First-principles data

Compound, Space group, Case, Theory, Remark, Result
a-InGaZnO (In:Ga:Zn = 2:3:1), -, "Ga atom (bonded to 4 O; 3.61 Å from the defect) at an O vacancy holding two H (charge 0; as two H on metals; the missing O was bonded to 1 In and 2 Ga; nearest metals In at 1.9 Å, Ga at 2.0 Å, Ga at 2.5 Å, Ga at 3.2 Å and Ga at 3.6 Å)", HSE06 on r2SCAN geometries, such values missed their lab check; a learned potential made the glass; includes a lasting rearrangement of the glass, ⁷¹Ga quadrupole coupling C_Q (eQV_zz/h) -15.7 MHz
"Al2O3-covered, arsenic-terminated In0.5Ga0.5As(001)", -, "As atom (bonded to 1 Ga at 2.42 Å, 1 Al at 2.57 Å and 1 In at 2.69 Å; 4.2 Å from the defect's centre; 0.6 Å into the In0.5Ga0.5As from the interface) at an As dangling bond (backed by one As, one Ga and one In) with O in place of the As (charge -2; 1.6 Å into the In0.5Ga0.5As from the interface) in a stack", HSE06 ΔSCF, atoms' shifts narrowly missed their lab check; one small model of the interface; the alloy is an ordered stand-in; includes a wider rearrangement of the stack, As 3d CLS vs. the mean BE in the defect-free In0.5Ga0.5As interior -1.02 eV
gas-phase reaction SiCl(CH3)3 + SiH3NHSiH3 → Si(CH3)3(N(SiH3)2) + HCl, -, second reactant: a molecular model of an imide bridge; surface modeled: silicon nitride, ωB97X-D3(BJ), -, entropy of reaction at 298 K and 1 bar -29.7 J/(mol K)
H segregated at the Σ5 (210)[001] symmetric tilt grain boundary in fcc Au, -, one impurity atom per 0.76 nm², DFT-PBEsol, the same calculation in r2SCAN missed its lab check, "E_seg,min (from a bulk Au interstitial site, negative if bound) -0.38 eV"
"loss of one O atom from adsorbed HCOOH to the Mo(110) surface, leaving CHOH* and O*, at a CO precoverage of 10.7 per nm²", -, lateral cell area: 1.12 nm², optB88-vdW//rev-vdW-DF2, the same calculation in rev-vdW-DF2 missed its lab check on clean surfaces' barriers, activation energy from the adsorbed reactant 0.82 eV; E_TS − E(separately adsorbed products) 1.23 eV; ΔE_TS relative to the clean surface (gas-phase reference for both) 1.51 eV
SiO2(10-10) (α-quartz) hydroxylated with 7.6 vicinal silanols per nm², -, "surface O atom (bonded to Si; accepting an H bond from N, accepting an H bond from O; 0.4 Å below the adsorbate-free surface's top heavy atom) beside reacted HNMe2 (turned into C2H8N (with H from the slab, with no bond to the surface)), coverage = 0.76/nm2", r2SCAN ΔSCF on r2SCAN+rVV10 geometries, "its lab check passed, but had no case like this; other products may be lower", "O 1s core-level binding energy (CLBE, from the surface's pre-adsorption vacuum level, aligned to one measured peak) 536.25 eV; O 1s CLS relative to the substrate component -1.87 eV; O 1s BE shift from the substrate line (initial-state part only) -1.53 eV; final-state component of the O 1s CLS (referenced to the substrate line) -0.34 eV"
hydroxylated α-Al2O3(0001) slab bearing 15.3 bridging OH per square nanometer of surface, -, "band of the symmetric Al-O stretch of OH bonded to two Al and Hf (mixed with the symmetric Hf-O stretch of OH bonded to Hf; one mode per cell) at the reacting site before the step O-H* + O-Hf(OH)3* → (O)2Hf(OH)2* + H2O (earlier: HfCl4 binds at O-H and loses Cl as HCl, then H2O replaces the grafted group's Cl with OH, releasing HCl (three times)), A_cell = 1.4 nm²", r2SCAN+rVV10, -, average length of the bonds undergoing the stretching vibration 1.880 Å; Cartesian force constant of the bonded pair projected onto the bond axis 6.2 eV/Å²
HfSiO4, I41/amd, "F on O's site, net spin 1 μB at charge 0 and 0 μB at charge -1", DFT-r2SCAN, "one charge is never the lowest (negative U); such barriers missed their lab check, and real ones can be far lower", "classical e⁻ capture barrier (CCD curve crossing, q_initial = 0) 0.01 eV; Marcus activation energy for electron capture by the defect in charge state 0 0.01 eV; classical activation energy for hole capture at charge -1, from the CC diagram 1.08 eV; hole capture barrier from Marcus theory (initial charge state -1) 0.68 eV"
interstitial H in amorphous In-Ga-Zn oxide (In:Ga:Zn = 4:1:1), -, -, DD-PBE0 + transition-state theory with r2SCAN prefactors, "a learned potential made the glass; the activation energy is too high, to judge by measurements", "standard deviation over samples of the activation energy of the defect's diffusivity at charge +1, 100 to 400 °C 0.26 eV"
ruthenium dioxide, P4_2/mnm, "bound He–vacancy pair, with the vacancy on the O site,, 3 Ru and 1 O around He, counting the energy to form the vacancy, He dissolved from its own gas, removed O placed in a pure O reservoir", PBEsol on rescaled r2SCAN geometries, "not checked against measurements; run without spin, though r2SCAN would give the crystal moments; it has a very soft mode at the vacancy, so its vibrations are rough", solution energy with zero-point vibrational energy (ZPVE) evaluated at the r2SCAN level 4.92 eV
rock salt Al0.67Sc0.33N with Ca on 2.08% of the cation sites and Si on 2.08% of the cation sites, -, "stress-free, one quasi-random Al30Sc16SiCaN48 cell", HSE06 on r2SCAN+rVV10 geometries, the same calculation in r2SCAN+rVV10 missed its lab check, E − E_wz 135.9 meV per formula unit
silicon-I, -, "substitutional Bi neighboring the N interstitial, charge-state-specific ground-state geometry", DD-r2SCAN, -, "relaxation volume (charge state +1, electron reservoir at the VBM) 22.3 Å^3; relaxation volume in charge state +1 with the Fermi level at the conduction band minimum 19.6 Å^3; lower bound over defect orientations of the formation energy change per unit tensile biaxial strain in the (001) plane, charge +1, Fermi level at VBM -242 meV/%; maximum dE_f/dε over defect orientations for biaxial tensile strain in the (001) plane, q = +1, E_F at the VBM -41 meV/%; lowest slope of formation energy vs. tensile strain among defect orientations, uniaxial stress along [110], charge +1, Fermi level at the valence band maximum -136 meV/%; maximum strain derivative of the defect formation energy over orientations, uniaxial tension along [110], charge state +1, Fermi level at the VBM 15 meV/%"
O3 adsorbed on Rh(111) precovered with 2.5 Me-amd per nm², -, "1.57 nm² cell, Me-amd: N,N'-dimethylacetamidinate", rev-vdW-DF2, "includes a transfer of charge that depends on the cell, and is probably overstated; an adsorbed state may be short-lived; only a state on top of the layer, and a chemisorbed one may have been missed; it may split as it lands", max. O-O bond length (adsorbate) 1.34 Å
bare Ta(110), -, "ordered monolayer of the amine C4H11N (R-NH2 → RNH2*, R = butyl), 4.35 molecules per nm², 1 per cell", optB88-vdW on rev-vdW-DF2 geometries, not checked against measurements; noisy by about 0.05 eV, bare-substrate work function 4.99 eV
interstitial H near the interface of amorphous ZrO2 on amorphous Al2O3, -, "1.6 Å into the amorphous ZrO2 from interface 2, bonded to 1 O at charge +1, bonded to 2 Zr at charge -1", DFT-HSE06, "one site in one model; a metastable level; the H stays a proton, with its electrons on the stack's own atoms; its depth differs with its charge; this method missed its lab check; includes rebonding", "Franck–Condon (vertical) transition level from charge 0 to +1, above E_v of a-ZrO2 3.29 eV; Franck-Condon shift in the final state of the 0 → +1 charge transition 1.55 eV; ΔQ (+1/0) 8.2 amu^½ Å"
an N dangling bond (backed by three Ga) with added F near the interface of SiO2 on the polar faces of GaN, -, "1.1 Å into the GaN from interface 2, the N face, (000-1), of GaN against SiO2", DFT-r2SCAN, one site in one model; a lower structure may be missing; the passivant doesn't stay bonded at the defect; the defect moves or rebonds away from this site; the same calculation in HSE06 missed its lab check, thermodynamic charge-state transition energy (-1/-2) from the valence band top of GaN 1.79 eV
Al(N(CH3)2)2 adsorbed on Al/Co-terminated CoAl(110) precovered with 14.3 Al per nm², -, lateral cell area: 0.91 nm², RPBE//rev-vdW-DF2, the same calculation in rev-vdW-DF2 missed its lab check on clean surfaces, "formation energy taking Al(s), CH4(g), NH3(g) and H2(g) as the reference states 2.56 eV; change in adsorption energy relative to the clean surface (positive = weaker binding) -0.78 eV"
wurtzite gallium nitride, -, "F incorporated on the N sublattice neighboring F incorporated on the N sublattice, charge +1, spin 1/2, about C1 symmetry, nucleus: Ga with 3 N at 1.97 to 1.99 Å and 1 Ga at 2.51 Å, 3.13 Å from the atom with the most spin", r2SCAN on HSE06 geometries, "this charge is never the stable one; the sign means little, as η is near 1", ⁶⁹Ga quadrupole coupling constant 19.7 MHz
N on O's site near the interface of Al2O3 on GaN(0001), -, "1.1 Å into the amorphous Al2O3 from interface 1, the Ga face, (0001), of GaN against Al2O3, at a site bonded to 2 Al + 1 Ga", DFT-HSE06, one site in one model; a metastable level; includes a wider rearrangement of the stack; its depth differs with its charge; this method missed its lab check, "thermodynamic charge-state transition energy (+2/+1) from the valence band top of GaN 0.95 eV; (+2/+1) charge transition level below the CBM of GaN 2.26 eV; E(+2/+1) − E_V, with E_V of amorphous Al2O3 1.49 eV; CTL (+2/+1) depth below the a-Al2O3 CBM 3.95 eV"
amorphous In-Ga-Zn oxide (In:Ga:Zn = 1:4:1), -, "Ga atom (bonded to 4 O and 1 H; to 5 O without the defect; 1.90 Å from the defect) at an O vacancy holding two H (charge +2; as one H on metal and a hydroxyl; the missing O was bonded to 2 Ga and 1 Zn; nearest metals Ga at 1.8 Å, Ga at 1.9 Å, Zn at 2.6 Å, Ga at 2.9 Å and Ga at 3.7 Å)", HSE06 on r2SCAN geometries, such values missed their lab check; a learned potential made the glass, ⁷¹Ga quadrupole coupling C_Q (eQV_zz/h) 25.3 MHz
rhombohedral lanthanum aluminate, -, "Mn(i) migration, path: the lowest for long-range travel, charge +2", DFT-HSE06, "rough, as the host's stress is far from linear; a rival form or path lies close; the supercell may bias an open shell's anisotropy; not checked against measurements", "biaxial strain sensitivity of the activation energy for migration, (001) plane, tension positive -158 meV/%; smallest signed change in migration barrier per unit tensile strain over all orientations, uniaxial stress along [100] -304 meV/%; maximum strain derivative of the migration barrier over orientations, uniaxial stress along [100] (tensile strain positive) 145 meV/%"
amorphous gallium zinc oxide with an atomic Ga:Zn ratio of 5:1, -, "O atom (bonded to 3 Ga; 2.50 Å from the defect) (the lower in coupling of 2 such) at an O vacancy holding two H (charge +2; as one H on metal and a hydroxyl; the missing O was bonded to 3 Ga; nearest metals Ga at 1.8 Å, Ga at 2.0 Å, Ga at 2.2 Å, Ga at 3.1 Å and Zn at 3.6 Å)", HSE06 on r2SCAN geometries, such values missed their lab check; a learned potential made the glass, C_Q (e²qQ/h) of ¹⁷O 2.23 MHz
V_O with added N near the a-La2O3/a-SiO2 interface, -, distance from interface 1 into the amorphous La2O3: 1.8 Å, DFT-r2SCAN, one site in one model; a nearby site is lower; a lower state of another sort isn't counted; includes a wider rearrangement of the stack; not checked against measurements, "energy released on binding a free N atom, with the defect in charge state +1 both before and after 4.85 eV"
"cyclo[CH(SiH)CHCHCHCH]* → cyclo[CH(Si)CHCHCHCH]* + H* step on NiSi(010) (mixed Ni/Si termination, axes b < a < c)", -, -, optB88-vdW//rev-vdW-DF2, not checked against measurements, "surface reaction energy ΔE, each adsorbate in its own cell 0.05 eV"
HCOOH* → HCO* + OH* on the Ir(111) surface with 1.2 (EtCp) nm⁻² preadsorbed, -, lateral cell area: 1.61 nm², r2SCAN+rVV10//rev-vdW-DF2, the same calculation in rev-vdW-DF2 missed its lab check on clean surfaces' barriers; any barrier to entering the layer is left out, "E_a,app (from the gas-phase reactant) -0.65 eV"
monoclinic gallium oxide, -, "K incorporated on the Ga sublattice, Ga site, CN = 6 (O), d_avg = 2.00 Å, M = 1 μB (q = +1), 0 μB (q = 0)", DD-r2SCAN, the same atoms are lower as another defect; such values missed their lab check, "spectral width of the emission at T = 0 K (e⁻ capture, initial q = +1) 0.58 eV"
aqueous-phase [Mg(C3H3O4)(H2O)4]+, -, "octahedral, singlet, ligand bound by 2 carboxyl O, protonated at carboxyl O; ligand, in any protonation state: malonate", B3LYP-D4/C-PCM with no outer waters, -, d_min(Mg–O_carboxyl) 2.012 Å; longest Mg–O(carboxyl) bond length 2.093 Å; min. Mg–water bond length 2.083 Å; length of the longest magnesium–water bond 2.097 Å
aqueous [Cr(C2H4NO2)(OH)(H2O)3]⁺, -, "octahedral, quartet, ligand bound by 1 amine N and 1 carboxyl O; ligand, in any protonation state: glycinate", B3LYP-D4/C-PCM with 12 explicit outer waters, -, avg. d(Cr–O_carboxyl) 1.965 Å; average Cr–N(amine) bond length 2.068 Å; ⟨r(Cr–O_OH)⟩ 1.937 Å; mean chromium–oxygen distance for inner-sphere water ligands 2.025 Å; count of donated hydrogen bonds to outer-sphere water 8; H-bond count with outer waters (solute as acceptor) 3
zirconium diboride, P6/mmm, "Cl(i) migration, at the highest-energy saddle point for 3D diffusion, Cl coordinated by 2 B", DFT-r2SCAN, -, minimum Cl-B distance 1.67 Å; d(Cl–nearest ideal B site) 1.07 Å; jump length λ of the chlorine atom 1.13 Å
wurtzite AlN, P63mc, "Ti on Al's site next to Zr on Al's site, charge +1, spin 1/2, about Cs symmetry, nucleus: Al with 4 N at 1.86 to 1.90 Å, 3.23 Å from the atom with the most spin, mean of 2 alike", DFT-HSE06, -, e²qQ/h of ²⁷Al -3.20 MHz; asymmetry of the EFG tensor 0.57; net spin within the atom's Voronoi cell 0.004 electrons; p-projected spin magnetization within the atom's PAW sphere 0.001 electrons; d-projected spin magnetization within the atom's PAW sphere 0.001 electrons
"ZnO (wurtzite), Li content 16.7% and Ga content 16.7% of cation sites", -, "stress-free, Zn32Li8Ga8O48 SQS supercell, one configuration, monodomain", r2SCAN+rVV10, -, clamped-ion e33 -0.54 C/m2; internal-strain contribution to the piezoelectric constant e33 1.87 C/m2; C33 (clamped-ion) 312 GPa
"dangling bond on a Ga atom bonded to three N, with H added, near the interface of Al2SiO5 on GaN(0001)", -, "at a depth of 0.8 Å in GaN, measured from interface 1 between its Ga face (0001) and Al2SiO5", HISS, one site in one model; a lower structure may be missing; a form with H as a separate proton is probably lower; not checked against measurements, "energy released on binding a free H atom, with the defect in charge state 0 both before and after 3.24 eV; energy gain upon attaching an isolated hydrogen atom with the electron chemical potential at the VBM of GaN -0.16 eV"